First-principles data

At the PET-OMat-S (machine-learned potential) level, BaSrNiWO<sub>6</sub> (space group F-43m) shows a highest zone-centre vibration of the computed cell of 806.4 cm⁻¹.

According to PBE+D3(BJ), a 2D sheet of SnPtSe<sub>4</sub> (space group C2/m) (2 layers) has an electron affinity of 4.80 eV.

According to DFT-PBEsol, the (1 0 0) surface of CrMnB<sub>8</sub> (space group C2/m) (10.8 Å film) has a density of states within about 0.2 eV of the Fermi level of 0.203 states/eV per atom.

According to DFT-r2SCAN, a S<sub>N</sub> center in Zr<sub>2</sub>CN (space group Pmmm) (under +3% of biaxial strain in the (100) plane ({110} on the underlying cubic axes), 1 in 8) has a density of states within about 0.4 eV of the Fermi level of 0.252 states/eV per atom.

In experiments on bulk HfO2 (amorphous), the band gap is 5.7 eV (electron energy loss spectroscopy). According to DFT-PBE, the (0 0 1) surface of anatase HfO<sub>2</sub> (space group I4<sub>1</sub>/amd) (10.6 Å film) has a computed band gap of 3.67 eV.

At the DFT-PBEsol level, a Ge<sub>In</sub> center in InGa<sub>3</sub>Sb<sub>4</sub> (space group P-43m) (1 in 4) shows a computed gap between filled and empty levels of 0.000 eV.

According to DFT (LDA), the (1 1 0) surface of zinc-blende InSb (space group F-43m) (11.4 Å film) has a mean distance to the nearest neighbour of 2.787 Å, a distance between the film's outermost nuclei of 9.687 Å and a shortest distance between two atoms of 2.769 Å.

At the MACE-MPA-0 (machine-learned potential) level, Pt<sub>2</sub>InAs (space group Pmn2<sub>1</sub>) shows a bulk modulus of 133 GPa.